{"formula": "Ca2H2(CN2)", "sg": "P-3m1", "xc": "r2SCAN+rVV10", "pressure derivative of the average refractive index (dn/dP) [10⁻³ per GPa]": 5.55, "highest AO figure of merit for longitudinal acoustic waves [10⁻¹⁵ s³/kg]": 1.81, "max. Brillouin FOM (n⁷p²/ρv) [10⁻⁹ m² s/kg]": 549}
{"formula": "caesium iodate", "sg": "R3m", "xc": "r2SCAN", "pressure derivative of the average refractive index (dn/dP) [10⁻³ per GPa]": 42.60, "highest photoelastic stress coefficient [per TPa]": 50.07, "highest AO figure of merit for longitudinal acoustic waves [10⁻¹⁵ s³/kg]": 76.24, "max. Brillouin FOM (n⁷p²/ρv) [10⁻⁹ m² s/kg]": 755.1}
{"formula": "F6 In2 Si1", "sg": "Fm-3m", "xc": "r2SCAN+rVV10", "pressure derivative of the average refractive index (dn/dP) [10⁻³ per GPa]": 24.74, "highest photoelastic stress coefficient [per TPa]": 53.98, "highest AO figure of merit for longitudinal acoustic waves [10⁻¹⁵ s³/kg]": 45.45, "max. Brillouin FOM (n⁷p²/ρv) [10⁻⁹ m² s/kg]": 375}
{"formula": "Cs2 Mo1 Se4", "sg": "Pnma", "xc": "r2SCAN+rVV10", "pressure derivative of the average refractive index (dn/dP) [10⁻³ per GPa]": 100.25, "highest photoelastic stress coefficient [per TPa]": 75.85, "highest AO figure of merit for longitudinal acoustic waves [10⁻¹⁵ s³/kg]": 417.4, "max. Brillouin FOM (n⁷p²/ρv) [10⁻⁹ m² s/kg]": 2062.3}
{"formula": "half-Heusler LiMgP", "sg": "F-43m", "xc": "r2SCAN+rVV10", "pressure derivative of the average refractive index (dn/dP) [10⁻³ per GPa]": -3.52, "highest photoelastic stress coefficient [per TPa]": 12.6, "highest AO figure of merit for longitudinal acoustic waves [10⁻¹⁵ s³/kg]": 4.05, "max. Brillouin FOM (n⁷p²/ρv) [10⁻⁹ m² s/kg]": 44.0}
{"formula": "Tl3NbO4", "sg": "P-3", "xc": "r2SCAN", "pressure derivative of the average refractive index (dn/dP) [10⁻³ per GPa]": 186.46, "highest photoelastic stress coefficient [per TPa]": 52.24, "max. Brillouin FOM (n⁷p²/ρv) [10⁻⁹ m² s/kg]": 1225.2}
{"formula": "Bi2 Br1 O4 Sc1", "sg": "P4/mmm", "xc": "r2SCAN", "pressure derivative of the average refractive index (dn/dP) [10⁻³ per GPa]": 9.14, "highest photoelastic stress coefficient [per TPa]": 15.1, "highest AO figure of merit for longitudinal acoustic waves [10⁻¹⁵ s³/kg]": 14.7, "max. Brillouin FOM (n⁷p²/ρv) [10⁻⁹ m² s/kg]": 426.2}
{"formula": "Ga1 Ge1 Li1 S4", "sg": "I-4", "xc": "r2SCAN+rVV10", "pressure derivative of the average refractive index (dn/dP) [10⁻³ per GPa]": 20.56, "highest photoelastic stress coefficient [per TPa]": 50.06, "highest AO figure of merit for longitudinal acoustic waves [10⁻¹⁵ s³/kg]": 15.68, "max. Brillouin FOM (n⁷p²/ρv) [10⁻⁹ m² s/kg]": 597}
{"formula": "zinc telluride", "sg": "F-43m", "xc": "r2SCAN", "pressure derivative of the average refractive index (dn/dP) [10⁻³ per GPa]": -4.86, "highest photoelastic stress coefficient [per TPa]": 31.27, "highest AO figure of merit for longitudinal acoustic waves [10⁻¹⁵ s³/kg]": 13.3}
{"formula": "Tl2Ag2SiS4", "sg": "Ibam", "xc": "r2SCAN", "pressure derivative of the average refractive index (dn/dP) [10⁻³ per GPa]": 43.98, "highest photoelastic stress coefficient [per TPa]": 81.61, "highest AO figure of merit for longitudinal acoustic waves [10⁻¹⁵ s³/kg]": 100.37, "max. Brillouin FOM (n⁷p²/ρv) [10⁻⁹ m² s/kg]": 1941.9}
{"formula": "Al4 As5 Ga1", "sg": "Imm2", "xc": "r2SCAN+rVV10", "pressure derivative of the average refractive index (dn/dP) [10⁻³ per GPa]": -11.11, "highest photoelastic stress coefficient [per TPa]": 16.7, "highest AO figure of merit for longitudinal acoustic waves [10⁻¹⁵ s³/kg]": 16.51, "max. Brillouin FOM (n⁷p²/ρv) [10⁻⁹ m² s/kg]": 154.6}
{"formula": "lithium metaantimonate", "sg": "Pnma", "xc": "r2SCAN", "pressure derivative of the average refractive index (dn/dP) [10⁻³ per GPa]": -3.29, "highest photoelastic stress coefficient [per TPa]": 4.64, "highest AO figure of merit for longitudinal acoustic waves [10⁻¹⁵ s³/kg]": 1.51, "max. Brillouin FOM (n⁷p²/ρv) [10⁻⁹ m² s/kg]": 30.5}
{"formula": "cesium hexabromotellurate(IV)", "sg": "P-3m1", "xc": "r2SCAN", "pressure derivative of the average refractive index (dn/dP) [10⁻³ per GPa]": 100.45, "highest AO figure of merit for longitudinal acoustic waves [10⁻¹⁵ s³/kg]": 284.75, "max. Brillouin FOM (n⁷p²/ρv) [10⁻⁹ m² s/kg]": 1435.7}
{"formula": "BI3", "sg": "P63/m", "xc": "r2SCAN+rVV10", "pressure derivative of the average refractive index (dn/dP) [10⁻³ per GPa]": 140.28, "highest photoelastic stress coefficient [per TPa]": 45.58, "highest AO figure of merit for longitudinal acoustic waves [10⁻¹⁵ s³/kg]": 277.2, "max. Brillouin FOM (n⁷p²/ρv) [10⁻⁹ m² s/kg]": 1320.5}
{"formula": "Ba1 I4 In1 Rb1", "sg": "I212121", "xc": "r2SCAN+rVV10", "pressure derivative of the average refractive index (dn/dP) [10⁻³ per GPa]": 52.54, "highest photoelastic stress coefficient [per TPa]": 30.8, "highest AO figure of merit for longitudinal acoustic waves [10⁻¹⁵ s³/kg]": 98.78, "max. Brillouin FOM (n⁷p²/ρv) [10⁻⁹ m² s/kg]": 1061.9}
{"formula": "cotunnite-type tin dichloride", "sg": "Pnma", "xc": "r2SCAN+rVV10", "pressure derivative of the average refractive index (dn/dP) [10⁻³ per GPa]": 76.47, "highest photoelastic stress coefficient [per TPa]": 47.68, "highest AO figure of merit for longitudinal acoustic waves [10⁻¹⁵ s³/kg]": 285.91, "max. Brillouin FOM (n⁷p²/ρv) [10⁻⁹ m² s/kg]": 2234}